Relaxed structures from a DFT study of Sn on S's site in Ge4SeS3 (P-1)

They can include metastable forms and reference structures, such as a clean host or a free molecule. Learned potentials proposed many of the starting structures, and made any amorphous part.

A periodic cell (Ge32S23Se8Sn, charge +4), relaxed in r2SCAN+rVV10 with forces of up to 0.10 eV/Å left:
64
Lattice="2.3529 -11.3034 -0.0003 -11.5463 -0.0593 -0.0006 -3.515 2.8268 -10.6645" pbc="T T T"
Ge -12.599 -7.384 -9.6
Ge -6.993 -7.335 -9.458
Ge -4.674 -4.528 -9.384
Ge -2.229 -1.863 -9.406
Ge -8.05 -1.817 -9.394
Ge -11.365 0.979 -9.359
Ge -5.71 0.964 -9.444
Ge -10.307 -4.623 -9.324
S -3.484 -7.836 -9.206
S -12.722 -5.041 -9.074
S -10.427 -2.215 -9.056
S -13.755 0.506 -9.145
S -8.064 0.623 -9.079
S -9.282 -7.876 -9.039
S -7.036 -4.941 -9.017
S -4.662 -2.159 -9.048
S -5.041 0.663 -7.056
Se -0.58 -7.896 -7.039
Se -6.427 -7.786 -6.962
Ge -4.095 -7.252 -6.983
S -4.058 -4.981 -7.014
S -10.897 0.603 -6.974
S -9.861 -5.017 -6.945
Se -1.771 -2.175 -6.877
Se -7.573 -2.097 -6.883
Ge -2.585 0.864 -6.841
Ge -1.61 -4.691 -6.718
Ge -10.778 -1.824 -6.67
Ge -8.534 0.946 -6.733
Ge -9.646 -7.39 -6.63
Ge -7.485 -4.626 -6.618
Ge -5.061 -1.778 -6.637
Sn -2.544 -8.564 -5.151
Ge -8.879 -1.228 -3.953
Ge -9.859 -9.632 -3.921
Ge -4.833 -9.602 -3.858
Ge -7.787 -6.787 -3.88
Ge -11.038 -3.867 -3.938
Ge -5.331 -3.853 -3.943
Ge -2.98 -1.178 -3.941
Ge -2.039 -6.162 -3.753
Se -11.125 -6.402 -3.705
Se -5.288 -6.365 -3.729
Se -12.064 -0.819 -3.714
Se -6.401 -0.637 -3.736
S -7.48 -9.231 -3.562
S -2.847 -3.671 -3.631
S -8.666 -3.598 -3.632
S -4.596 -9.127 -1.566
S -5.773 -3.508 -1.591
S -3.429 -0.79 -1.569
S 1.205 -9.161 -1.518
S -8.147 -6.38 -1.54
S -2.402 -6.31 -1.458
S 0.022 -3.533 -1.537
S -9.2 -0.784 -1.547
Ge -8.172 -3.946 -1.259
Ge -4.829 -6.686 -1.212
Ge 1.026 -6.731 -1.19
Ge -2.369 -3.864 -1.186
Ge -11.56 -1.193 -1.195
Ge -5.844 -1.108 -1.231
Ge -6.964 -9.706 -1.136
Ge -1.014 -9.792 -0.737

A periodic cell (Ge32S23Se8Sn, charge +4), relaxed in r2SCAN+rVV10 with forces of up to 0.16 eV/Å left:
64
Lattice="2.3529 -11.3034 -0.0003 -11.5463 -0.0593 -0.0006 -3.515 2.8268 -10.6645" pbc="T T T"
Ge -11.684 1.132 -9.979
Ge -2.304 -1.811 -9.45
Ge -6.932 -7.362 -9.422
Ge -1.104 -7.338 -9.4
Ge -8.088 -1.788 -9.375
Ge -5.754 0.976 -9.377
Ge -10.393 -4.581 -9.334
Ge -4.656 -4.584 -9.319
S -13.975 0.58 -9.261
S -9.325 -7.783 -9.236
S -3.474 -7.842 -9.091
S -4.698 -2.19 -9.102
S -12.781 -5.017 -9.043
S -7.026 -4.961 -9.05
S -10.473 -2.172 -9.036
S -8.142 0.638 -9.031
S -5.182 0.668 -7.05
S -9.86 -5.052 -6.991
S -4.126 -4.949 -6.994
Se -6.466 -7.773 -6.932
Se -0.638 -7.794 -6.935
Se -7.586 -2.122 -6.884
Se -1.806 -2.09 -6.916
S -10.881 0.584 -6.862
Ge -2.814 0.974 -6.922
Ge -9.683 -7.424 -6.817
Ge -7.479 -4.661 -6.667
Ge -1.743 -4.609 -6.692
Ge -10.82 -1.893 -6.664
Ge -5.053 -1.751 -6.712
Ge -8.459 1.026 -6.695
Ge -4.01 -7.312 -6.613
Ge -9.248 -10 -4.75
Ge -4.761 -9.426 -3.983
Ge -5.386 -3.81 -4.014
Ge -11.114 -3.717 -4.002
Ge -8.774 -1.191 -3.999
Ge -2.974 -1.148 -3.972
Sn -0.203 -9.044 -3.867
Ge -7.83 -6.827 -3.941
Ge -2.245 -6.183 -3.889
Se -6.358 -0.552 -3.761
Se -11.222 -6.395 -3.718
Se -5.358 -6.319 -3.745
S -2.921 -3.651 -3.68
S -8.721 -3.563 -3.69
Se -11.989 -0.918 -3.697
S -7.347 -9.265 -3.587
S -5.829 -3.474 -1.656
S -4.586 -9.082 -1.578
S 1.072 -9.09 -1.579
S -8.215 -6.361 -1.582
S -0.023 -3.539 -1.583
S -3.426 -0.783 -1.579
S -2.445 -6.328 -1.535
S -9.169 -0.766 -1.464
Ge -8.205 -3.952 -1.352
Ge -5.814 -1.063 -1.302
Ge -4.834 -6.673 -1.21
Ge 0.944 -6.673 -1.173
Ge -2.423 -3.894 -1.215
Ge -11.558 -1.196 -1.057
Ge -6.857 -9.643 -0.885
Ge -0.995 -9.781 -0.502

A periodic cell (Ge32S23Se8Sn, charge +4), relaxed in HSE06:
64
Lattice="2.3529 -11.3034 -0.0003 -11.5463 -0.0593 -0.0006 -3.515 2.8268 -10.6645" pbc="T T T"
Ge -2.503 -1.627 -9.853
Ge -11.692 1.223 -9.903
Ge -6.981 -7.328 -9.379
Ge -8.064 -1.77 -9.36
Ge -1.04 -7.339 -9.34
Ge -10.345 -4.576 -9.311
Ge -4.626 -4.506 -9.287
S -14.018 0.703 -9.251
Ge -5.722 0.995 -9.34
S -9.382 -7.716 -9.204
S -4.792 -2.082 -9.178
S -3.415 -7.853 -8.957
S -12.744 -5.017 -9.037
S -6.991 -4.933 -9.025
S -10.427 -2.178 -9.002
S -8.079 0.658 -9.021
S -9.828 -5.004 -6.961
S -4.088 -4.896 -6.962
Se -1.699 -2.164 -7.019
S -5.175 0.692 -7.014
Se -0.649 -7.78 -6.865
Se -6.47 -7.739 -6.903
Se -7.577 -2.104 -6.858
S -10.778 0.574 -6.943
Ge -2.81 1.018 -6.886
Ge -9.702 -7.382 -6.781
Ge -5.077 -1.697 -6.79
Ge -1.685 -4.689 -6.715
Ge -8.414 1.051 -6.698
Ge -7.442 -4.655 -6.647
Ge -10.696 -1.848 -6.62
Ge -4.02 -7.257 -6.532
Ge -9.231 -9.784 -4.92
Ge -2.756 -1.613 -4.831
Ge -4.72 -9.418 -3.965
Ge -7.727 -6.846 -3.912
Ge -2.108 -6.245 -3.936
Ge -10.995 -3.857 -3.892
Ge -5.301 -3.805 -3.939
Ge -8.823 -1.23 -3.902
Se -11.112 -6.358 -3.752
Se -5.274 -6.304 -3.689
S -2.793 -3.786 -3.708
Se -12.175 -0.69 -3.697
Se -6.418 -0.565 -3.745
S -7.227 -9.286 -3.63
S -8.61 -3.604 -3.627
Sn -0.458 -10.192 -3.384
S -4.539 -9.103 -1.554
S -8.158 -6.416 -1.566
S -5.724 -3.437 -1.591
S 0.946 -9.075 -1.458
S -2.345 -6.314 -1.536
S 0.031 -3.483 -1.474
S -3.54 -0.516 -1.454
S -9.203 -0.745 -1.44
Ge 0.947 -6.68 -1.282
Ge -8.087 -4 -1.316
Ge -5.894 -0.983 -1.279
Ge -4.723 -6.692 -1.177
Ge -2.39 -3.91 -1.173
Ge -6.853 -9.588 -1.004
Ge -11.587 -1.124 -1.007
Ge -1.04 -9.723 -0.192

A periodic cell (Ge32S23Se8Sn, charge +3, net moment 1 μB), relaxed in HSE06:
64
Lattice="2.3529 -11.3034 -0.0003 -11.5463 -0.0593 -0.0006 -3.515 2.8268 -10.6645" pbc="T T T"
Ge -12.605 -7.38 -9.59
Ge -6.992 -7.355 -9.415
Ge -4.65 -4.541 -9.366
Ge -2.233 -1.86 -9.407
Ge -8.055 -1.832 -9.403
Ge -5.711 0.914 -9.435
Ge -11.393 0.975 -9.358
Ge -10.29 -4.642 -9.337
S -3.47 -7.856 -9.162
S -13.776 0.501 -9.16
S -12.708 -5.035 -9.094
S -10.423 -2.239 -9.055
S -4.657 -2.185 -9.052
S -8.077 0.596 -9.079
S -9.286 -7.888 -9.007
S -7.016 -4.962 -9.024
S -5.07 0.61 -7.089
Se -0.592 -7.93 -7.022
Ge -4.079 -7.246 -6.958
S -9.851 -5.038 -6.959
S -4.035 -4.971 -7.011
S -10.905 0.579 -6.995
Se -6.417 -7.808 -6.93
Se -1.772 -2.17 -6.886
Se -7.574 -2.123 -6.896
Ge -2.65 0.82 -6.849
Ge -1.6 -4.681 -6.733
Ge -10.781 -1.836 -6.683
Ge -5.059 -1.778 -6.665
Ge -8.546 0.914 -6.739
Ge -9.646 -7.407 -6.606
Ge -7.477 -4.646 -6.631
Sn -2.515 -8.415 -5.054
Ge -8.882 -1.221 -3.955
Ge -4.778 -9.676 -3.913
Ge -7.737 -6.787 -3.886
Ge -11.043 -3.937 -3.946
Ge -5.386 -3.799 -3.902
Ge -3.077 -1.026 -3.862
Ge -9.923 -9.641 -3.847
Se -5.215 -6.351 -3.751
Ge -1.847 -6.058 -3.849
Se -10.944 -6.48 -3.719
Se -12.098 -0.833 -3.702
Se -6.372 -0.71 -3.744
S -7.571 -9.21 -3.568
S -8.69 -3.581 -3.621
S -3.01 -3.418 -3.596
S -4.598 -9.163 -1.613
S -2.357 -6.251 -1.562
S -0.02 -3.558 -1.573
S -9.208 -0.769 -1.576
S -8.088 -6.372 -1.544
S -5.823 -3.509 -1.549
S -3.474 -0.725 -1.48
S 1.207 -9.193 -1.446
Ge -4.747 -6.711 -1.281
Ge -8.203 -3.944 -1.256
Ge -6.972 -9.685 -1.21
Ge -10.453 -6.811 -1.198
Ge -2.416 -3.835 -1.232
Ge -11.567 -1.222 -1.227
Ge -5.883 -1.098 -1.219
Ge -1.031 -9.764 -0.654

A periodic cell (Ge32S23Se8Sn, charge +2), relaxed in HSE06:
64
Lattice="2.3529 -11.3034 -0.0003 -11.5463 -0.0593 -0.0006 -3.515 2.8268 -10.6645" pbc="T T T"
Ge -12.553 -7.435 -9.391
Ge -6.853 -7.359 -9.406
Ge -8.011 -1.809 -9.4
Ge -2.215 -1.799 -9.423
Ge -11.392 1.014 -9.394
Ge -5.607 0.965 -9.352
Ge -10.318 -4.633 -9.33
Ge -4.542 -4.607 -9.334
S -13.785 0.574 -9.151
S -9.197 -7.854 -9.097
S -3.363 -7.901 -9.063
S -6.937 -4.967 -9.059
S -10.389 -2.217 -9.068
S -4.608 -2.202 -9.105
S -8.023 0.616 -9.104
S -12.704 -5.045 -9.011
Se -6.335 -7.787 -6.958
S -9.785 -5.032 -6.997
S -4.017 -4.997 -7.002
S -10.903 0.62 -7.043
S -5.076 0.613 -7.029
Se -0.557 -7.821 -6.93
Se -7.511 -2.113 -6.913
Se -1.747 -2.104 -6.917
Ge -2.694 0.945 -6.803
Ge -8.547 0.982 -6.795
Ge -9.602 -7.427 -6.716
Ge -3.841 -7.38 -6.72
Ge -7.421 -4.646 -6.687
Ge -1.654 -4.624 -6.666
Ge -10.768 -1.783 -6.724
Ge -4.985 -1.782 -6.732
Ge -4.847 -9.291 -4.208
Ge -2.09 -6.547 -4.127
Ge -7.799 -6.751 -3.957
Ge -11.119 -3.908 -4.002
Ge -5.348 -3.763 -4.026
Ge -8.855 -1.102 -3.978
Ge -9.972 -9.604 -3.838
Se -11.113 -6.474 -3.778
Se -5.279 -6.306 -3.757
Ge -2.952 -1.074 -3.833
Se -6.201 -0.412 -3.792
S -8.745 -3.484 -3.703
S -2.943 -3.486 -3.716
Se -11.994 -0.806 -3.711
S -7.598 -9.166 -3.611
Sn -2.144 -9.4 -3.339
S -4.549 -9.073 -1.775
S -2.385 -6.352 -1.736
S -5.828 -3.458 -1.669
S -8.187 -6.295 -1.622
S -0.001 -3.563 -1.619
S -9.141 -0.731 -1.594
S 1.249 -9.171 -1.49
S -3.297 -0.893 -1.453
Ge -8.235 -3.869 -1.351
Ge -4.729 -6.687 -1.285
Ge 1.003 -6.706 -1.268
Ge -2.398 -3.924 -1.345
Ge -5.774 -1.08 -1.256
Ge -6.945 -9.652 -1.248
Ge -11.52 -1.22 -1.197
Ge -0.946 -9.865 -0.837

A periodic cell (Ge32S23Se8Sn), relaxed in HSE06:
64
Lattice="2.3529 -11.3034 -0.0003 -11.5463 -0.0593 -0.0006 -3.515 2.8268 -10.6645" pbc="T T T"
Ge -8.055 -1.784 -9.46
Ge -12.578 -7.458 -9.387
Ge -6.829 -7.43 -9.421
Ge -10.295 -4.639 -9.368
Ge -4.502 -4.628 -9.355
Ge -2.278 -1.755 -9.428
Ge -11.484 1.032 -9.385
Ge -5.678 1.006 -9.368
S -9.209 -7.857 -9.073
S -12.678 -5.038 -9.082
S -6.886 -5.036 -9.084
S -10.419 -2.216 -9.083
S -4.641 -2.205 -9.094
S -13.888 0.614 -9.133
S -8.091 0.627 -9.12
S -3.387 -7.881 -9.029
Se -6.311 -7.825 -6.953
S -9.753 -5.056 -7.013
S -3.97 -5.022 -7.01
Se -7.537 -2.166 -6.968
S -10.997 0.632 -7.049
S -5.159 0.601 -7.021
Se -0.56 -7.796 -6.883
Se -1.793 -2.094 -6.943
Ge -8.598 0.946 -6.752
Ge -2.768 0.954 -6.781
Ge -9.587 -7.442 -6.696
Ge -3.811 -7.412 -6.674
Ge -7.386 -4.682 -6.721
Ge -1.6 -4.632 -6.7
Ge -10.834 -1.757 -6.73
Ge -5.029 -1.801 -6.727
Ge -4.325 -9.711 -4.253
Ge -7.705 -6.775 -3.967
Ge -1.872 -6.484 -4.043
Ge -11.067 -3.909 -3.959
Ge -5.354 -3.842 -3.979
Ge -8.832 -1.175 -3.974
Se -5.175 -6.387 -3.791
Ge -3.153 -0.961 -3.784
Se -6.346 -0.846 -3.751
Ge -10.05 -9.525 -3.745
S -7.646 -9.166 -3.668
Se -10.908 -6.388 -3.711
S -3.019 -3.38 -3.665
Se -12.18 -0.72 -3.712
Sn -1.8 -9.115 -3.6
S -8.724 -3.541 -3.643
S -4.538 -9.199 -1.834
S -2.326 -6.236 -1.669
S -8.074 -6.341 -1.595
S -5.806 -3.545 -1.593
S -0.058 -3.469 -1.609
S -9.249 -0.691 -1.618
Ge -6.932 -9.586 -1.362
S 1.243 -9.153 -1.409
S -3.438 -0.743 -1.43
Ge -4.657 -6.798 -1.348
Ge -8.186 -3.929 -1.294
Ge -2.469 -3.847 -1.324
Ge -10.427 -6.75 -1.208
Ge -11.614 -1.14 -1.241
Ge -5.864 -1.134 -1.215
Ge -1.067 -9.675 -1.04

A periodic cell (Ge32S23Se8Sn, charge -1, net moment 1 μB), relaxed in HSE06:
64
Lattice="2.3529 -11.3034 -0.0003 -11.5463 -0.0593 -0.0006 -3.515 2.8268 -10.6645" pbc="T T T"
Ge -6.825 -7.45 -9.438
Ge -1.067 -7.388 -9.443
Ge -10.3 -4.632 -9.387
Ge -4.491 -4.628 -9.388
Ge -8.05 -1.784 -9.443
Ge -2.293 -1.704 -9.424
Ge -11.525 1.018 -9.374
Ge -5.687 1.019 -9.379
S -9.213 -7.868 -9.079
S -12.677 -5.024 -9.1
S -6.872 -5.046 -9.093
S -10.416 -2.217 -9.075
S -4.652 -2.19 -9.086
S -13.905 0.634 -9.076
S -8.09 0.618 -9.095
S -3.416 -7.87 -9.042
S -9.736 -5.049 -7.033
S -3.961 -5.027 -7.023
Se -7.537 -2.17 -6.951
S -10.98 0.626 -7.037
S -5.206 0.623 -7.016
Se -6.315 -7.822 -6.95
Se -0.576 -7.727 -6.944
Se -1.798 -2.086 -6.944
Ge -9.601 -7.439 -6.714
Ge -3.802 -7.418 -6.681
Ge -7.374 -4.689 -6.73
Ge -1.6 -4.626 -6.695
Ge -10.844 -1.756 -6.716
Ge -5.03 -1.776 -6.721
Ge -8.585 0.953 -6.713
Ge -2.862 1.048 -6.626
Ge -4.312 -9.654 -4.137
Ge -1.841 -6.558 -4.055
Ge -7.661 -6.808 -3.965
Ge -5.313 -3.872 -3.958
Ge -11.067 -3.906 -3.949
Ge -8.85 -1.159 -3.94
Ge -10.03 -9.497 -3.816
Sn -1.685 -9.214 -3.823
Se -5.14 -6.412 -3.766
Ge -3.168 -1.002 -3.806
S -7.585 -9.183 -3.654
Se -10.884 -6.377 -3.723
Se -6.377 -0.826 -3.733
Se -12.206 -0.704 -3.714
S -8.724 -3.531 -3.635
S -2.987 -3.443 -3.629
S -4.595 -9.219 -1.727
S -2.278 -6.292 -1.667
S -8.047 -6.346 -1.597
S -5.799 -3.553 -1.585
S -0.052 -3.468 -1.6
S -9.274 -0.691 -1.591
S 1.225 -9.142 -1.46
S -3.465 -0.73 -1.447
Ge -6.97 -9.563 -1.339
Ge -4.62 -6.816 -1.314
Ge -8.177 -3.937 -1.292
Ge -2.45 -3.902 -1.305
Ge -1.139 -9.613 -1.202
Ge -10.408 -6.765 -1.221
Ge -11.634 -1.134 -1.235
Ge -5.862 -1.137 -1.22

A periodic cell (Ge32S23Se8Sn, charge -2), relaxed in HSE06 with forces of up to 0.25 eV/Å left:
64
Lattice="2.3529 -11.3034 -0.0003 -11.5463 -0.0593 -0.0006 -3.515 2.8268 -10.6645" pbc="T T T"
Ge -2.273 -1.669 -9.482
Ge -6.833 -7.474 -9.448
Ge -1.043 -7.44 -9.419
Ge -10.292 -4.648 -9.416
Ge -4.478 -4.618 -9.413
Ge -8.02 -1.797 -9.433
Ge -11.545 0.98 -9.443
Ge -5.614 0.979 -9.317
S -13.866 0.612 -9.194
S -9.222 -7.893 -9.105
S -12.657 -5.054 -9.136
S -6.856 -5.058 -9.113
S -10.391 -2.237 -9.101
S -4.645 -2.169 -9.096
S -8.04 0.596 -9.099
S -3.398 -7.9 -9.044
S -9.712 -5.055 -7.067
S -10.933 0.603 -7.089
Se -6.299 -7.844 -6.957
S -3.939 -5.035 -7.049
Se -7.517 -2.195 -6.951
Se -1.78 -2.094 -6.994
S -5.232 0.626 -6.954
Se -0.579 -7.669 -6.926
Ge -9.617 -7.457 -6.754
Ge -7.355 -4.71 -6.755
Ge -3.78 -7.427 -6.701
Ge -1.573 -4.622 -6.721
Ge -10.839 -1.762 -6.741
Ge -4.998 -1.75 -6.737
Ge -8.557 0.922 -6.724
Ge -2.98 1.176 -6.111
Ge -4.395 -9.596 -4.033
Ge -7.67 -6.804 -3.979
Ge -1.859 -6.511 -4.031
Ge -11.071 -3.924 -3.971
Ge -5.33 -3.854 -3.958
Ge -10.013 -9.519 -3.872
Sn -1.78 -9.162 -3.856
Ge -8.852 -1.149 -3.944
Se -5.14 -6.399 -3.766
Ge -3.146 -1.028 -3.826
S -7.599 -9.18 -3.666
Se -10.885 -6.39 -3.727
Se -6.388 -0.789 -3.722
Se -12.191 -0.722 -3.693
S -8.731 -3.524 -3.626
S -3.003 -3.438 -3.617
S -4.683 -9.19 -1.641
S -8.036 -6.354 -1.606
S -2.296 -6.259 -1.647
S -5.797 -3.552 -1.588
S -0.048 -3.504 -1.621
S -9.263 -0.674 -1.599
S 1.201 -9.172 -1.513
S -3.475 -0.701 -1.477
Ge -7.053 -9.543 -1.323
Ge -4.65 -6.776 -1.301
Ge -8.171 -3.943 -1.284
Ge -2.439 -3.874 -1.28
Ge -1.188 -9.571 -1.243
Ge -10.399 -6.806 -1.219
Ge -11.597 -1.176 -1.178
Ge -5.853 -1.13 -1.224

A periodic cell (Ge32S23Se8Sn, charge +1, net moment 3 μB), relaxed in HSE06:
64
Lattice="2.3529 -11.3034 -0.0003 -11.5463 -0.0593 -0.0006 -3.515 2.8268 -10.6645" pbc="T T T"
Ge -6.833 -7.414 -9.424
Ge -1.082 -7.389 -9.442
Ge -10.304 -4.643 -9.362
Ge -4.532 -4.613 -9.378
Ge -8.031 -1.788 -9.412
Ge -2.243 -1.778 -9.426
Ge -11.42 0.995 -9.373
Ge -5.68 1.023 -9.372
S -9.189 -7.886 -9.087
S -3.433 -7.856 -9.086
S -6.913 -5.009 -9.077
S -10.4 -2.226 -9.072
S -4.628 -2.194 -9.102
S -13.815 0.581 -9.146
S -8.063 0.629 -9.052
S -12.689 -5.047 -9.047
Se -6.337 -7.795 -6.953
Se -0.555 -7.797 -6.965
S -9.759 -5.053 -7.026
S -4.006 -5.008 -7.036
S -10.913 0.601 -7.014
S -5.116 0.626 -7.04
Se -7.525 -2.146 -6.934
Se -1.76 -2.114 -6.922
Ge -2.742 0.975 -6.783
Ge -9.593 -7.445 -6.726
Ge -3.827 -7.4 -6.735
Ge -7.396 -4.672 -6.711
Ge -1.654 -4.639 -6.691
Ge -10.786 -1.799 -6.712
Ge -5.007 -1.776 -6.737
Ge -8.552 0.989 -6.704
Ge -4.349 -9.599 -3.99
Sn -1.601 -9.275 -4.012
Ge -7.688 -6.795 -3.969
Ge -1.891 -6.523 -3.965
Ge -11.076 -3.871 -3.959
Ge -5.322 -3.855 -3.974
Ge -8.89 -1.157 -3.958
Ge -9.906 -9.558 -3.887
Ge -3.075 -1.081 -3.866
Se -5.179 -6.386 -3.758
Se -6.395 -0.742 -3.75
S -7.527 -9.196 -3.652
Se -10.963 -6.386 -3.745
S -8.727 -3.529 -3.653
S -2.951 -3.487 -3.655
Se -12.135 -0.76 -3.717
S -4.608 -9.186 -1.661
S -8.084 -6.35 -1.607
S -2.312 -6.289 -1.632
S -5.802 -3.519 -1.611
S -0.02 -3.504 -1.594
S -9.243 -0.715 -1.593
S 1.213 -9.152 -1.521
S -3.456 -0.722 -1.504
Ge -6.994 -9.605 -1.295
Ge -4.679 -6.758 -1.283
Ge -8.186 -3.93 -1.305
Ge -2.411 -3.877 -1.285
Ge -1.14 -9.627 -1.211
Ge -10.44 -6.774 -1.23
Ge -11.593 -1.163 -1.205
Ge -5.864 -1.117 -1.231

A periodic cell (Ge32S23Se8Sn, charge +1, net moment 1 μB), relaxed in HSE06:
64
Lattice="2.3529 -11.3034 -0.0003 -11.5463 -0.0593 -0.0006 -3.515 2.8268 -10.6645" pbc="T T T"
Ge -8.052 -1.796 -9.453
Ge -6.849 -7.403 -9.43
Ge -1.045 -7.409 -9.362
Ge -4.535 -4.618 -9.366
Ge -2.252 -1.79 -9.415
Ge -11.447 1.012 -9.387
Ge -5.69 1.015 -9.399
Ge -10.294 -4.659 -9.339
S -13.852 0.578 -9.154
S -9.206 -7.868 -9.066
S -3.404 -7.868 -9.063
S -6.921 -5.009 -9.08
S -10.416 -2.238 -9.078
S -4.631 -2.208 -9.104
S -8.095 0.627 -9.148
S -12.681 -5.066 -9.006
S -5.144 0.606 -7.06
Se -6.338 -7.817 -6.973
S -9.764 -5.068 -6.995
S -4.015 -5.017 -7.024
Se -7.544 -2.154 -6.963
S -10.975 0.613 -7.047
Se -0.559 -7.851 -6.869
Se -1.779 -2.125 -6.912
Ge -2.751 0.912 -6.81
Ge -8.588 0.951 -6.787
Ge -9.585 -7.458 -6.688
Ge -3.838 -7.411 -6.717
Ge -7.398 -4.671 -6.707
Ge -1.666 -4.649 -6.66
Ge -10.809 -1.782 -6.723
Ge -5.038 -1.787 -6.737
Ge -4.426 -9.651 -4.262
Ge -7.688 -6.786 -3.964
Ge -1.822 -6.529 -3.951
Ge -11.044 -3.86 -3.958
Ge -5.33 -3.83 -3.988
Ge -8.827 -1.169 -3.99
Ge -10.001 -9.528 -3.792
Se -5.169 -6.368 -3.778
Ge -3.064 -1.007 -3.815
Se -6.344 -0.788 -3.789
Sn -1.8 -9.257 -3.75
S -7.605 -9.176 -3.661
Se -10.911 -6.367 -3.715
S -2.962 -3.421 -3.678
Se -12.127 -0.731 -3.707
S -8.698 -3.537 -3.646
S -4.513 -9.195 -1.843
S -8.066 -6.347 -1.588
S -2.302 -6.248 -1.639
S -5.785 -3.518 -1.617
S -0.015 -3.488 -1.598
S -9.209 -0.707 -1.619
S -3.426 -0.711 -1.47
Ge -6.904 -9.609 -1.354
S 1.247 -9.136 -1.441
Ge -4.657 -6.808 -1.333
Ge -8.158 -3.926 -1.297
Ge -2.421 -3.839 -1.31
Ge -10.414 -6.731 -1.2
Ge -11.567 -1.15 -1.213
Ge -5.856 -1.105 -1.248
Ge -1.051 -9.623 -1.09

A periodic cell (Ge32S23Se8Sn, charge +4), relaxed in DD-RSH-CAM:
64
Lattice="2.3529 -11.3034 -0.0003 -11.5463 -0.0593 -0.0006 -3.515 2.8268 -10.6645" pbc="T T T"
Ge -2.502 -1.633 -9.867
Ge -11.686 1.217 -9.913
Ge -6.984 -7.325 -9.391
Ge -8.064 -1.771 -9.371
Ge -1.037 -7.341 -9.345
Ge -10.345 -4.579 -9.317
Ge -4.624 -4.508 -9.291
S -14.017 0.699 -9.253
Ge -5.716 0.99 -9.345
S -9.386 -7.716 -9.203
S -4.796 -2.082 -9.181
S -12.746 -5.016 -9.042
S -6.992 -4.929 -9.029
S -10.427 -2.18 -9.01
S -8.076 0.658 -9.027
S -3.41 -7.858 -8.949
S -9.827 -5.005 -6.96
S -4.09 -4.895 -6.961
Se -1.699 -2.161 -7.027
S -5.176 0.691 -7.012
Se -0.65 -7.78 -6.861
Se -6.472 -7.736 -6.908
Se -7.58 -2.102 -6.859
S -10.775 0.572 -6.948
Ge -2.809 1.016 -6.885
Ge -9.7 -7.384 -6.775
Ge -5.075 -1.699 -6.788
Ge -1.687 -4.689 -6.715
Ge -8.411 1.053 -6.699
Ge -7.44 -4.657 -6.643
Ge -10.693 -1.85 -6.619
Ge -4.019 -7.258 -6.517
Ge -9.236 -9.783 -4.924
Ge -2.759 -1.607 -4.833
Ge -4.723 -9.415 -3.971
Ge -7.731 -6.846 -3.914
Ge -2.113 -6.248 -3.942
Ge -10.996 -3.856 -3.897
Ge -5.303 -3.801 -3.941
Ge -8.822 -1.229 -3.908
Se -11.112 -6.364 -3.755
Se -5.275 -6.303 -3.687
S -2.796 -3.786 -3.709
Se -12.174 -0.69 -3.691
Se -6.411 -0.563 -3.747
S -7.232 -9.284 -3.628
S -8.609 -3.605 -3.627
Sn -0.469 -10.185 -3.391
S -4.534 -9.103 -1.55
S -8.16 -6.418 -1.562
S -5.721 -3.436 -1.586
S 0.942 -9.073 -1.453
S -2.343 -6.314 -1.534
S 0.03 -3.483 -1.474
S -9.201 -0.742 -1.44
S -3.539 -0.517 -1.448
Ge 0.943 -6.679 -1.278
Ge -8.086 -4.001 -1.311
Ge -5.894 -0.98 -1.273
Ge -4.719 -6.692 -1.165
Ge -2.392 -3.909 -1.165
Ge -6.85 -9.584 -0.992
Ge -11.586 -1.121 -0.994
Ge -1.038 -9.725 -0.181

A periodic cell (Ge32S23Se8Sn, charge +3, net moment 1 μB), relaxed in DD-RSH-CAM:
64
Lattice="2.3529 -11.3034 -0.0003 -11.5463 -0.0593 -0.0006 -3.515 2.8268 -10.6645" pbc="T T T"
Ge -12.607 -7.38 -9.609
Ge -6.995 -7.353 -9.425
Ge -4.65 -4.539 -9.371
Ge -2.233 -1.862 -9.416
Ge -8.058 -1.831 -9.412
Ge -5.708 0.915 -9.443
Ge -11.391 0.972 -9.365
Ge -10.29 -4.644 -9.341
S -3.474 -7.855 -9.166
S -13.775 0.5 -9.169
S -12.709 -5.033 -9.101
S -10.426 -2.239 -9.057
S -4.659 -2.18 -9.055
S -8.077 0.597 -9.086
S -9.289 -7.891 -9.014
S -7.018 -4.958 -9.028
S -5.062 0.611 -7.089
Se -0.589 -7.928 -7.033
Ge -4.074 -7.251 -6.951
S -9.853 -5.039 -6.957
S -4.036 -4.97 -7.012
S -10.903 0.579 -6.993
Se -6.42 -7.803 -6.934
Se -1.774 -2.168 -6.883
Se -7.576 -2.118 -6.896
Ge -2.641 0.82 -6.851
Ge -1.6 -4.684 -6.732
Ge -10.779 -1.837 -6.678
Ge -5.055 -1.778 -6.658
Ge -8.542 0.917 -6.739
Ge -9.645 -7.41 -6.603
Ge -7.478 -4.647 -6.627
Sn -2.507 -8.433 -5.047
Ge -8.88 -1.22 -3.96
Ge -4.787 -9.678 -3.915
Ge -7.743 -6.784 -3.889
Ge -11.046 -3.939 -3.95
Ge -5.39 -3.797 -3.903
Ge -3.079 -1.025 -3.865
Ge -9.928 -9.639 -3.848
Se -5.216 -6.352 -3.751
Ge -1.849 -6.053 -3.847
Se -10.942 -6.487 -3.72
Se -12.095 -0.836 -3.702
Se -6.366 -0.712 -3.744
S -7.574 -9.207 -3.567
S -8.69 -3.581 -3.62
S -3.01 -3.423 -3.596
S -4.599 -9.162 -1.607
S -2.356 -6.249 -1.553
S -0.019 -3.562 -1.568
S -9.204 -0.769 -1.574
S -8.086 -6.372 -1.54
S -5.822 -3.511 -1.543
S -3.471 -0.726 -1.479
S 1.203 -9.191 -1.442
Ge -4.747 -6.709 -1.271
Ge -6.973 -9.684 -1.201
Ge -10.452 -6.81 -1.189
Ge -8.203 -3.943 -1.249
Ge -2.418 -3.833 -1.223
Ge -11.563 -1.224 -1.219
Ge -5.881 -1.098 -1.211
Ge -1.041 -9.758 -0.648
